We ran r²SCAN on a neutral Ru vacancy in RuSi (Pm-3m) (rich limits set by the pure elements or spontaneous vacancies, ignoring other compounds) (remark: not checked against measurements) and found that its formation energy (Ru-rich) is 0.95 eV and its formation energy (Si-rich) is 0.68 eV. We ran r2SCAN+rVV10//rev-vdW-DF2 on Ru(chd) adsorbed on Ru(10-15) precovered with 11.8 O per nm² (1.35 nm² cell, chd: 1,3-cyclohexadiene) (remark: the same calculation in rev-vdW-DF2 missed its lab check on clean surfaces; the layer rearranges into a higher form than its reference, and a lower one may exist; the search may have missed a lower arrangement of the layer) and found that its formation energy (against Ru(s), CH4(g) and H2(g)) is 5.81 eV. We ran rev-vdW-DF2 on SiCl2F on the Co/Si-terminated (110) surface of CoSi2 (remark: this method missed its lab check) and found that its formation energy (against HF(g), SiH4(g), HCl(g) and H2(g)) is -3.84 eV. We ran RPBE//rev-vdW-DF2 on cyclo[CH2CH2CH2CHCH2CH2CHCH] adsorbed on Al/Cu-terminated θ-CuAl2(101) (remark: the same calculation in rev-vdW-DF2 missed its lab check) and found that its formation energy (against CH4(g) and H2(g)) is 8.84 eV. When CH adsorbed on Ni-terminated δ-Ni2Si(100) (axes b < a < c) precovered with 15.3 Si per nm² (lateral cell area: 1.05 nm²) is calculated with optB88-vdW//rev-vdW-DF2 (remark: the same calculation in rev-vdW-DF2 missed its lab check on clean surfaces), the formation energy (against CH4(g) and H2(g)) is 0.42 eV and the change in adsorption energy from the clean surface (positive if weaker) is -1.14 eV. We ran rev-vdW-DF2 on atomic N adsorbed on Rh(211) precovered with 9.4 NH per nm² (1.07 nm² cell) (remark: this method missed its lab check on clean surfaces; the layer rearranges into a higher form than its reference, and a lower one may exist) and found that its formation energy (against NH3(g) and H2(g)) is 1.70 eV and its change in adsorption energy from the clean surface (positive if weaker) is 1.50 eV. We ran r2SCAN+rVV10//rev-vdW-DF2 on atomic H adsorbed on Ni/Si-terminated NiSi(111) precovered with 1.3 iPr-amd per nm² (1.54 nm² cell, iPr-amd: N,N'-diisopropylacetamidinate) (remark: the same calculation in rev-vdW-DF2 missed its lab check on clean surfaces) and found that its formation energy (against H2(g)) is -0.72 eV. When an H interstitial near the interface of fully strained Al0.5Ga0.5N on GaN(0001) (2.4 Å into the Al0.5Ga0.5N from interface 1, the Ga face, (0001), of GaN against Al0.5Ga0.5N, bonded to 1 N at charge +1, bonded to 1 Al + 2 Ga at charge -1, Fermi level at the VBM of GaN, against H2 molecules) is calculated with HISS (remark: one site in one model; not checked against measurements), the formation energy (charge +1) is -1.05 eV, the formation energy (charge 0) is 3.10 eV and the formation energy (charge -1) is 5.35 eV. When CH2OH(ad) on an Ir(111) slab preloaded with 1.9 acac ligands per nm² (1.61 nm² cell, acac: acetylacetonate) is calculated with rev-vdW-DF2 (remark: this method missed its lab check on clean surfaces), the formation energy (against CH4(g), H2O(g) and H2(g)) is 0.71 eV. We ran r2SCAN+rVV10 on an O vacancy near the interface of amorphous HfO2 on monolayer WS2 (2.2 Å into the amorphous HfO2 from interface 2, at a site bonded to 3 Hf, Fermi level at the VBM of monolayer WS2, against O2 molecules) (remark: one site in one model; a lower structure may be missing; not checked against measurements) and found that its formation energy (charge +2) is 0.94 eV. We ran HISS on an O vacancy near the interface of orthorhombic Hf0.5Zr0.5O2(100) on amorphous Al2O3 (2.8 Å into the orthorhombic Hf0.5Zr0.5O2 from interface 2, at a site bonded to 2 Hf + 2 Zr, Fermi level at the VBM of orthorhombic Hf0.5Zr0.5O2, against O2 molecules) (remark: one site in one model; not checked against measurements) and found that its formation energy (charge +2) is -2.54 eV, its formation energy (charge +1) is 1.90 eV, its formation energy (charge 0) is 6.48 eV, its formation energy (charge -1) is 12.41 eV and its formation energy (charge -2) is 18.66 eV. When AlH(CH3) on CH3-covered, Al-terminated RuAl(100) (CH3 coverage 6.5 nm⁻²) (lateral cell area: 1.07 nm²) is calculated with optB88-vdW//rev-vdW-DF2 (remark: the same calculation in rev-vdW-DF2 missed its lab check on clean surfaces), the formation energy (against Al(s) and CH4(g)) is 0.38 eV and the change in adsorption energy from the clean surface (positive if weaker) is 0.33 eV. We ran r²SCAN on interstitial H near the Ge(001)/Al2O3 interface (2.2 Å into the amorphous Al2O3 from interface 2, the lower (001) face of Ge against Al2O3, bonded to 1 O at charge +1, bonded to 1 O at charge -1, Fermi level at the VBM of Ge, against H2 molecules) (remark: one site in one model; the H stays a proton, with its electrons on the stack's own atoms; not checked against measurements) and found that its formation energy (charge 0) is 0.06 eV and its formation energy (charge -1) is 0.05 eV. When H_i at the SiO2/Al0.25Ga0.75N interface for both polarities of Al0.25Ga0.75N (2.4 Å into the amorphous SiO2 from interface 1, the metal face, (0001), of Al0.25Ga0.75N against SiO2, bonded to 1 O at charge +1, bonded to 1 Al + 1 Si at charge -1, Fermi level at the VBM of Al0.25Ga0.75N, against H2 molecules) is calculated with HISS (remark: one site in one model; its depth differs with its charge; not checked against measurements), the formation energy (charge -1) is 3.39 eV. When silicon substituting for aluminum near the interface of amorphous Al2O3 on amorphous InGaZnO4 (0.9 Å into the amorphous Al2O3 from interface 1, at a site bonded to 4 O, Fermi level at the VBM of amorphous InGaZnO4, against Si and fcc Al) is calculated with HSE (remark: one site in one model; a hybrid's energy for a metal is a doubtful reference; not checked against measurements), the formation energy (charge +1) is -1.59 eV. We ran RPBE//rev-vdW-DF2 on SiH2Cl on the Co/Si-terminated (100) surface of CoSi at an initial CO coverage of 3.4 nm⁻² (lateral cell area: 1.17 nm²) (remark: the same calculation in rev-vdW-DF2 missed its lab check on clean surfaces) and found that its formation energy (against SiH4(g), HCl(g) and H2(g)) is -1.40 eV and its change in adsorption energy from the clean surface (positive if weaker) is -0.01 eV. When N on O's site near the interface of SiO2 on the polar faces of GaN (2.6 Å into the amorphous SiO2 from interface 2, the N face, (000-1), of GaN against SiO2, at a site bonded to 2 Si, Fermi level at the VBM of GaN, against N2 molecules and O2 molecules) is calculated with HISS (remark: one site in one model; includes a wider rearrangement of the stack; not checked against measurements), the formation energy (charge +3) is 2.12 eV. When a neutral Ni vacancy in Ni3Si (Pm-3m) is calculated with r²SCAN (remark: not checked against measurements), the formation energy (against bulk Ni) is 1.57 eV. We ran HSE on oxygen vacancy near the GeO2/Ge(001) interface (2.7 Å into a-GeO2 from interface 1, 2 Ge neighbors (E_F = E_VBM of Ge, μ set by O2 molecules)) (remark: one site in one model; includes a wider rearrangement of the stack; the carrier is trapped on other atoms nearby; its rebonding leaves an atom further out short of a bond; a charge may be bound only by the small cell; not checked against measurements) and found that its formation energy (charge -1) is 4.53 eV. When SiHI2 on CO-covered, Si-terminated Mo3Si(110) (CO coverage 3.0 nm⁻²) (lateral cell area: 1.35 nm²) is calculated with RPBE//rev-vdW-DF2 (remark: the same calculation in rev-vdW-DF2 missed its lab check on clean surfaces), the formation energy (against HI(g), SiH4(g) and H2(g)) is -2.04 eV. When Al(CH3)Cp adsorbed on Al-terminated Ni2Al3(10-11) is calculated with rev-vdW-DF2 (remark: this method missed its lab check), the formation energy (against Al(s), CH4(g) and H2(g)) is 5.23 eV. When interstitial H near the Si(111)/SiO2 interface (5.3 Å from interface 2 on the amorphous SiO2 side, Fermi level at the Si VBM, H2 molecules as reference, 1 O neighbours (q = +1), 1 Si neighbours (q = -1)) is calculated with HSE (remark: one site in one model; its depth differs with its charge; not checked against measurements), the formation energy (charge +1) is 0.89 eV. We ran r²SCAN on a Ga vacancy near the interface of Al2O3 on the Ga-terminated surface of GaAs(001) (3.2 Å into the GaAs from interface 1, the upper cation-terminated (001) face of GaAs against Al2O3, at a site bonded to 4 As, Fermi level at the VBM of GaAs, against α-Ga) (remark: one site in one model; not converged with the cell's size; not checked against measurements) and found that its formation energy (charge -2) is 3.96 eV and its formation energy (charge -3) is 4.52 eV. When oxygen vacancy in amorphous indium–titanium oxide (In:Ti atomic ratio 5:1) (average of 5 sites, O surrounded by 2 In + 1 Ti, Fermi level set to the CBM, referenced to ½O2) is calculated with HSE (remark: a learned potential made the glass; not checked against measurements; single trapped electrons weren't searched, and may be lower in hybrids), the formation energy (charge +2) is 2.76 eV.